Calculated properties

* WMoSTe3 (C2/m), sheet, 2 layers thick: LDA theoretical lowest direct band-gap energy E_dir 1.094 eV